DFT results

Crystal	Space group	Method	Remark	Result
K2Zn21Se22	P-4m2	r2SCAN+rVV10	-	density ρ 5.16 g/cm³; energy relative to competing phases 24 meV/atom; cohesive energy of the solid 3.00 eV atom⁻¹
ScBiS2	C2/c	r2SCAN+rVV10	-	average volume per atom 24 A^3/atom
Co5Ba8Ge7O28	P1	r2SCAN+U	the magnetic order is undecided	magnetic moment per atom 0.1 μB per atom
CsTa2V4Sb6	C2/m	r2SCAN+rVV10	-	bulk modulus K 43 GPa
ordered NaBa1.5Ca2.5B3N6	P2/m	an estimate of Ce³⁺'s light (r2SCAN+U ΔSCF and a learned potential's force constants, scaled to measurement)	-	estimated E_em (Ce³⁺, 5d→4f) 2.07 eV
(12-32)-oriented Pb2BF7 surface	R-3m	r2SCAN+rVV10	perhaps lowered by a distortion	surface energy γ 0.1 J/m2
HgCdTeSe	R3m	r2SCAN+rVV10	-	bulk modulus K 48 GPa
Ga4Mg2O2S5Cl2	P-3m1	r2SCAN+rVV10	-	density ρ 3.51 g/cm³; energy relative to competing phases 79 meV/atom; cohesive energy of the solid 4.09 eV atom⁻¹
Ba2CBi	I-42d	r2SCAN+rVV10	-	average volume per atom 34 A^3/atom
(2 1 1)-oriented BiIn3 surface	Pm-3m	r2SCAN+rVV10	perhaps lowered by a distortion	surface energy γ 0.5 J/m2
W8ReAl2Si6	I4mm	r²SCAN	-	modulus of rigidity (G) 176 GPa; Young's modulus 428 GPa
Ga2Ni2YCa	P4mm	GGA-PBEsol	-	E_f -0.5 eV atom⁻¹